Simulation summary

LAK on r2SCAN geometries run on amorphous Ga-Zn oxide (Ga:Zn = 1:2), Zn atom (bonded to 4 O; 3.72 Å from the defect) at an O vacancy holding one H (charge +1; as H on metal; the missing O was bonded to 2 Ga and 1 Zn; nearest metals Ga at 2.1 Å, Zn at 2.3 Å, Ga at 2.4 Å, Ga at 3.0 Å and Zn at 3.2 Å) (remark: such values missed their lab check; a learned potential made the glass; includes a lasting rearrangement of the glass) finished: nuclear quadrupole coupling constant C_Q of ⁶⁷Zn = 33.0 MHz
r²SCAN run on a-InGaZnO₄ obtained at a quenching rate of 3 K ps⁻¹, Zn atom (bonded to 4 O; 3.84 Å from the defect) at an O vacancy with one H 2.2 Å away (charge -1; as H on metal; the missing O was bonded to 2 Ga and 1 Zn; the metals nearest to the vacant site are Ga at 1.6 Å, Ga at 1.6 Å, Zn at 2.1 Å, Ga at 3.2 Å and Zn at 3.4 Å) (remark: such values missed their lab check; a learned potential made the glass; metals trap two of the electrons, and in HSE06 such forms are almost never as stable as charge +1) finished: nuclear quadrupole coupling constant C_Q of ⁶⁷Zn = -22.2 MHz, ηQ = 0.12
r²SCAN run on amorphous Ga-Zn oxide (Ga:Zn = 1:1), Zn atom (bonded to 4 O; 2.38 Å from the defect) at interstitial H (charge -1; as a hydroxyl; nearest metals Zn at 2.2 Å, Zn at 2.3 Å, Zn at 2.4 Å, Zn at 2.5 Å and Zn at 2.8 Å) (remark: such values missed their lab check; a learned potential made the glass; metals trap two of the electrons; includes a lasting rearrangement of the glass) finished: nuclear quadrupole coupling constant C_Q of ⁶⁷Zn = -10.4 MHz, ηQ = 0.86
HSE06 on r2SCAN geometries run on amorphous In-Zn oxide (In:Zn = 2:1), Zn atom (with a share of the trapped electrons; neighbours O at 1.90, 1.94 and 2.19 Å; nearest metal In at 2.72 Å; 1.76 Å from the defect) at an O vacancy with one H 3.8 Å away (charge -1; as H on metal; the missing O was bonded to 3 In and 1 Zn; the metals nearest to the vacant site are Zn at 1.8 Å, In at 1.8 Å, In at 2.2 Å, Zn at 2.9 Å and In at 3.2 Å) (remark: such values missed their lab check; a learned potential made the glass; it may ionize in a larger cell; metals trap two of the electrons, and in HSE06 such forms are almost never as stable as charge +1) finished: nuclear quadrupole coupling constant C_Q of ⁶⁷Zn = 27.2 MHz, ηQ = 0.61
LAK on r2SCAN geometries run on amorphous In-Ga-Zn oxide (In:Ga:Zn = 2:1:3), Zn atom (bonded to 4 O; 2.61 Å from the defect) at interstitial H (charge +1; as a hydroxyl; nearest metals Ga at 2.4 Å, In at 2.5 Å, Zn at 2.6 Å, Zn at 2.7 Å and In at 3.2 Å) (remark: such values missed their lab check; a learned potential made the glass; includes a lasting rearrangement of the glass) finished: nuclear quadrupole coupling constant C_Q of ⁶⁷Zn = -16.9 MHz
r2SCAN with semicore states run on a-In–Ga–Zn–O with cation ratio In:Ga:Zn = 1:4:1, Zn atom (bonded to 4 O at 1.90 to 2.00 Å), pristine, quenched model 6 (remark: such values missed their lab check; a learned potential made the glass) finished: nuclear quadrupole coupling constant C_Q of ⁶⁷Zn = -13.8 MHz
HSE06 on r2SCAN geometries run on a-InZnO (In:Zn = 1:3), Zn atom (bonded to 4 O; 2.58 Å from the defect) at interstitial H (charge -1; as H on metal; nearest metals In at 1.8 Å, Zn at 2.5 Å, Zn at 2.6 Å, Zn at 2.7 Å and Zn at 3.2 Å) (remark: such values missed their lab check; a learned potential made the glass; usually not the lowest form at this charge; the sign means little, as η is near 1) finished: nuclear quadrupole coupling constant C_Q of ⁶⁷Zn = -14.8 MHz
LAK on r2SCAN geometries run on a-InZnO (In:Zn = 1:2), Zn atom (bonded to 4 O; 3.55 Å from the defect) at an O vacancy (charge +2; the missing O was bonded to 1 In and 3 Zn; nearest metals Zn at 2.5 Å, In at 2.8 Å, Zn at 2.9 Å, Zn at 3.0 Å and Zn at 3.1 Å) (remark: such values missed their lab check; a learned potential made the glass; the sign means little, as η is near 1) finished: nuclear quadrupole coupling constant C_Q of ⁶⁷Zn = 17.3 MHz
LAK on r2SCAN geometries run on a-GaZnO (Ga:Zn = 1:5), Zn atom (bonded to 5 O; 3.12 Å from the defect) at an O vacancy (charge 0; the missing O was bonded to 4 Zn; nearest metals Zn at 1.6 Å, Zn at 1.7 Å, Zn at 1.9 Å, Zn at 2.4 Å and Zn at 3.1 Å) (remark: such values missed their lab check; a learned potential made the glass) finished: nuclear quadrupole coupling constant C_Q of ⁶⁷Zn = -15.0 MHz
LAK on r2SCAN geometries run on a-In–Ga–Zn–O with cation ratio In:Ga:Zn = 2:1:1, Zn atom (bonded to 4 O; 3.13 Å from the defect) at interstitial H (charge -1; as a hydroxyl; nearest metals Zn at 2.6 Å, Ga at 2.7 Å, In at 2.7 Å, In at 2.7 Å and Zn at 3.1 Å) (remark: such values missed their lab check; a learned potential made the glass; it may ionize in a larger cell; metals trap two of the electrons, and in HSE06 such forms are almost never as stable as charge +1; the sign means little, as η is near 1) finished: nuclear quadrupole coupling constant C_Q of ⁶⁷Zn = 32.8 MHz
LAK on r2SCAN geometries run on a-In–Ga–Zn–O with cation ratio In:Ga:Zn = 1:1:2, Zn atom (neighbours O at 1.87, 1.96 and 1.98 Å; nearest metal In at 3.19 Å; 2.28 Å from the defect) at an O vacancy (charge +2; the missing O was bonded to 2 In and 2 Zn; nearest metals Zn at 2.3 Å, In at 2.3 Å, In at 2.4 Å, Zn at 2.9 Å and Zn at 3.2 Å) (remark: such values missed their lab check; a learned potential made the glass; includes a lasting rearrangement of the glass) finished: nuclear quadrupole coupling constant C_Q of ⁶⁷Zn = 50.1 MHz, ηQ = 0.56
r²SCAN run on a-GaZnO (Ga:Zn = 2:1), Zn atom (bonded to 4 O; 3.18 Å from the defect) at an O vacancy holding one H (charge +1; as H on metal; the missing O was bonded to 2 Ga and 1 Zn; nearest metals Ga at 2.1 Å, Zn at 2.4 Å, Ga at 2.5 Å, Ga at 2.6 Å and Zn at 3.2 Å) (remark: such values missed their lab check; a learned potential made the glass) finished: nuclear quadrupole coupling constant C_Q of ⁶⁷Zn = -15.3 MHz, ηQ = 0.41
LAK on r2SCAN geometries run on a-In–Ga–Zn–O with cation ratio In:Ga:Zn = 1:3:2, Zn atom (bonded to 4 O; 3.29 Å from the defect) at an O vacancy (charge +2; the missing O was bonded to 3 Ga and 1 Zn; nearest metals Ga at 2.1 Å, Ga at 2.3 Å, Ga at 2.3 Å, Zn at 2.4 Å and Ga at 3.0 Å) (remark: such values missed their lab check; a learned potential made the glass) finished: nuclear quadrupole coupling constant C_Q of ⁶⁷Zn = 47.8 MHz
HSE06 on r2SCAN geometries run on a-In–Ga–Zn–O with cation ratio In:Ga:Zn = 1:2:1, Zn atom (bonded to 4 O; 3.02 Å from the defect) at an O vacancy (charge +2; the missing O was bonded to 1 In and 2 Ga; nearest metals In at 2.4 Å, Ga at 2.4 Å, Zn at 2.7 Å, Zn at 2.8 Å and Zn at 3.0 Å) (remark: such values missed their lab check; a learned potential made the glass) finished: nuclear quadrupole coupling constant C_Q of ⁶⁷Zn = 19.4 MHz
LAK on r2SCAN geometries run on a-In–Ga–Zn–O with cation ratio In:Ga:Zn = 1:3:6, Zn atom (neighbours O at 1.95, 1.97 and 2.12 Å; H at 1.57 Å; nearest metal Zn at 2.79 Å; 1.57 Å from the defect) at interstitial H (charge -1; as H on metal; nearest metals Zn at 1.6 Å, Zn at 1.9 Å, Zn at 2.7 Å, Ga at 2.9 Å and Zn at 3.3 Å) (remark: such values missed their lab check; a learned potential made the glass; usually not the lowest form at this charge; includes a lasting rearrangement of the glass) finished: nuclear quadrupole coupling constant C_Q of ⁶⁷Zn = 28.8 MHz, ηQ = 0.67
r2SCAN with semicore states run on a-InZnO (In:Zn = 1:1), Zn atom (bonded to 4 O at 1.96 to 2.08 Å), pristine, quenched model 5 (remark: such values missed their lab check; a learned potential made the glass) finished: nuclear quadrupole coupling constant C_Q of ⁶⁷Zn = -15.5 MHz
r²SCAN run on a-In–Ga–Zn–O with cation ratio In:Ga:Zn = 3:2:1, Zn atom (bonded to 4 O; 3.98 Å from the defect) at an O vacancy (charge +2; the missing O was bonded to 1 In and 2 Ga; nearest metals In at 2.3 Å, Ga at 2.3 Å, Ga at 2.4 Å, In at 2.9 Å and In at 3.4 Å) (remark: such values missed their lab check; a learned potential made the glass; includes a lasting rearrangement of the glass) finished: nuclear quadrupole coupling constant C_Q of ⁶⁷Zn = 25.7 MHz, ηQ = 0.18
LAK on r2SCAN geometries run on a-In–Ga–Zn–O with cation ratio In:Ga:Zn = 3:1:2, Zn atom (bonded to 4 O; 3.01 Å from the defect) at two interstitial H from a split H2 (charge 0; as one H on metal and a hydroxyl; the metals nearest to either H are Zn at 1.6 Å, Zn at 1.9 Å, Ga at 2.3 Å, Zn at 2.5 Å and In at 2.7 Å) (remark: such values missed their lab check; a learned potential made the glass; includes a lasting rearrangement of the glass) finished: nuclear quadrupole coupling constant C_Q of ⁶⁷Zn = -24.7 MHz
LAK on r2SCAN geometries run on amorphous In-Ga-Zn oxide (In:Ga:Zn = 5:1:3), Zn atom (bonded to 3 O and 1 H; to 4 O without the defect; 1.84 Å from the defect) at an O vacancy with one H 3.0 Å away (charge -1; as H on metal; the missing O was bonded to 1 Ga and 2 Zn; the metals nearest to the vacant site are Ga at 1.6 Å, Zn at 1.7 Å, Zn at 2.0 Å, Zn at 3.0 Å and Zn at 3.2 Å) (remark: such values missed their lab check; a learned potential made the glass; it may ionize in a larger cell; metals trap two of the electrons, and in HSE06 such forms are almost never as stable as charge +1) finished: nuclear quadrupole coupling constant C_Q of ⁶⁷Zn = 33.0 MHz
LAK on r2SCAN geometries run on a-In–Ga–Zn–O with cation ratio In:Ga:Zn = 2:1:2, Zn atom (bonded to 4 O; 2.44 Å from the defect) at interstitial H (charge +1; as a hydroxyl; nearest metals Ga at 2.4 Å, Zn at 2.4 Å, Ga at 2.9 Å, Zn at 3.0 Å and In at 3.3 Å) (remark: such values missed their lab check; a learned potential made the glass) finished: nuclear quadrupole coupling constant C_Q of ⁶⁷Zn = -18.3 MHz
r²SCAN run on a-InZnO (In:Zn = 1:5), Zn atom (bonded to 4 O; 3.08 Å from the defect) at an O vacancy with one H 4.0 Å away (charge -1; as H on metal; the missing O was bonded to 4 Zn; the metals nearest to the vacant site are In at 1.9 Å, Zn at 2.0 Å, Zn at 2.0 Å, Zn at 2.0 Å and In at 3.2 Å) (remark: such values missed their lab check; a learned potential made the glass; it may ionize in a larger cell; metals trap two of the electrons, and in HSE06 such forms are almost never as stable as charge +1) finished: nuclear quadrupole coupling constant C_Q of ⁶⁷Zn = -26.8 MHz, ηQ = 0.42
HSE06 on r2SCAN geometries run on amorphous In-Zn oxide (In:Zn = 5:1), Zn atom (bonded to 4 O; 3.19 Å from the defect) at an O vacancy (charge +2; the missing O was bonded to 2 In and 1 Zn; nearest metals Zn at 2.3 Å, In at 2.3 Å, In at 2.5 Å, Zn at 3.0 Å and Zn at 3.1 Å) (remark: such values missed their lab check; a learned potential made the glass) finished: nuclear quadrupole coupling constant C_Q of ⁶⁷Zn = 14.4 MHz